We ran r2SCAN on the (01-18) surface of SrScHf2N4 (R-3m) and found that its surface energy is 1.19 J/m2. We ran r2SCAN on Ca6Sn2O (Fm-3m) and found that its bulk modulus is 44 GPa. We ran r2SCAN on SrSn₃O₇ (P1̄) and found that its net magnetic moment is 0.00 μB/atom. When LiYGe (P-62m) is calculated with r2SCAN, the net magnetic moment is 0.00 μB/atom. When Sc₂Hf₅Ti₂N₁₀ (C2/m) is calculated with r2SCAN, the density is 9.17 g/cm³, the energy above competing phases is 20 meV/atom, the cohesive energy is 7.11 eV/atom and the states at Fermi level is 0.27 per eV per atom. When AlRe₃N₆ (P6₃/mcm) is calculated with a learned potential, on a structure that the potential relaxed and DFT didn't, the volume by a learned potential, on a structure that it relaxed and DFT didn't is 10.31 Å³ per atom, the formation energy by a learned potential, on a structure that it relaxed and DFT didn't is -0.198 eV per atom and the energy above rivals by a learned potential, on a structure that it relaxed and DFT didn't is 152 meV per atom. When La3GdW6O24 (C2) is calculated with r2SCAN (remark: the magnetic order is undecided), the net magnetic moment is 0.21 μB/atom. We ran r2SCAN on the (102) surface of TiCoGa5 (P4/mmm) (no spin) and found that its work function is 4.40 eV.